CuAuMg4 [#97] / DFT (LDA) / N(E) within ~0.4 eV of EF: 0.358 states/eV per atom
ZnPdRhFe [#216], Al atom occupying a Fe lattice site (AlFe), 1 in 8 / DFT-PBEsol / N(E) within ~0.4 eV of EF: 0.679 states/eV per atom / spin polarization near the Fermi level: -67.02 % / net magnetic moment of the simulation cell (spin only): 27.33 μ_B / maximum local spin moment: 3.198 μ_B
NaCl-type InP, Pt atom occupying an In lattice site (PtIn), 1 in 16 / r²SCAN+rVV10 / N(E) within ~0.4 eV of EF: 0.402 states/eV per atom
CaNi3Ag2 [Cmmm] / DFT-PBEsol / N(E) within ~0.4 eV of EF: 1.072 states/eV per atom
Sn3Zr5S [#193], neutral Zr vacancy defect (VZr) (8-fold site), 36-atom cell / HISS / N(E) within ~0.4 eV of EF: 0.427 states/eV per atom
Cu3AsS4 [#215], Sn atom occupying a Cu lattice site (SnCu), 1 in 12 / DFT (LDA) / N(E) within ~0.4 eV of EF: 0.413 states/eV per atom
Al6Cu2IrCo5 [#6] / DFT-r2SCAN / N(E) within ~0.4 eV of EF: 0.541 states/eV per atom / spin polarization near the Fermi level: -38.84 % / maximum local spin moment: 2.013 μ_B
Ti2Si3Nb2C7 [Cm] / DFT-HSE06 / N(E) within ~0.4 eV of EF: 0.199 states/eV per atom
TaHf3S7Se [#156], Cl atom occupying a S lattice site (ClS) (site 4 of 7), 1 in 28 / BEEF-vdW (remark: doubtful: the average over energy may be far from the value at the Fermi level itself, and can even change the other way) / N(E) within ~0.4 eV of EF: 0.171 states/eV per atom
Nb2TiPtS8 [#156], neutral Pt-on-S antisite defect (PtS) (site 2 of 8), 36-atom cell / rVV10 / N(E) within ~0.4 eV of EF: 0.431 states/eV per atom
tetragonal AlPt3 [#127], Na atom occupying a Pt lattice site (NaPt) (site 3 of 3), 4.17% Na / DFT-r2SCAN / N(E) within ~0.4 eV of EF: 0.465 states/eV per atom
Sn3Y4La2O2 [#139], neutral Y-on-Sn antisite defect (YSn) (9-fold site), 33-atom cell / r²SCAN+D3(BJ)-ATM / N(E) within ~0.4 eV of EF: 0.518 states/eV per atom